At the DFT-r2SCAN level, silicon telluride in C2/m shows a bulk modulus of 9 GPa. According to Boltzmann equation in PET-OMat, on a structure that the potential relaxed and DFT didn't, MnSb₂O₄ in P4₂/mbc (temperature: 300) has a share of the lattice thermal conductivity that is tunnelling between modes at 300 K by the Boltzmann equation in a learned potential of 24.00 %, a share of the heat-carrying phonons' scattering that is by four-phonon collisions at 300 K by the Boltzmann equation in a learned potential of 17.0 %, a free path beyond which half of the heat is carried at 300 K by the Boltzmann equation in a learned potential of 3.6 nm, a lattice thermal conductivity along a at 300 K by the Boltzmann equation in a learned potential of 1.36 W/(m K), a lattice thermal conductivity along b at 300 K by the Boltzmann equation in a learned potential of 1.36 W/(m K) and a lattice thermal conductivity along c at 300 K by the Boltzmann equation in a learned potential of 1.87 W/(m K). At the Kwant, on bands from HSE06 with spin-orbit coupling level, ordered InSe₀.₅S₀.₅ in R3m (donors: 5, acceptors: 5, bias: 0.3) shows a tunnelling current at a reverse bias of 0.3 V of 5 log₁₀ of A/cm², a tunnelling resistance at zero bias of -4.8 log₁₀ of Ω cm² and a peak forward tunnelling current of 3.1 log₁₀ of A/cm². According to r2SCANh, SrAl₁₃Bi₃Sb₁₀Te in P3m1 has a calculated band gap of 1.35 eV. According to r2SCAN+rVV10, LiScS₂ (lithium scandium sulfide) in P6₃mc has a density of 2.49 g/cm³, an energy above competing phases of 44 meV/atom and a cohesive energy of 4.99 eV/atom. According to DFT-r2SCAN, Na₂MgNbS₂F₃ in P6̄m2 has a density of 3.51 g/cm³, an energy above competing phases of 73 meV/atom and a cohesive energy of 4.61 eV/atom. At the DFT-r2SCAN level, ScCu₇As (scandium copper arsenide) in P4/nmm shows a calculated band gap of 0.00 eV. At the DFT-r2SCAN level, CaNiAl4As2 in R-3m shows a volume of 18.9 Å³/atom. At the DFT-r2SCAN level, Ti₂Ta₈O (titanium tantalum oxide) in C2/m shows a density of 14.29 g/cm³, an energy above competing phases of 48 meV/atom, a cohesive energy of 7.40 eV/atom and a states at Fermi level of 1.10 per eV per atom. Measurements on Y2Si2O7 (γ, P21/c) find a bulk modulus of 112 GPa (ceramic). At the DFT-r2SCAN level, yttrium pyrosilicate in P4₁2₁2 shows a bulk modulus of 158 GPa. At the DFT-r2SCAN level, CaHgO₂ (calcium mercury oxide) in R3̄m shows a shear modulus of 17 GPa and a Young's modulus of 47 GPa. According to DFT-PBEsol, ScOs₄B₄ (scandium osmium boride) in I4₁/acd has a net moment of 0.00 μB/atom.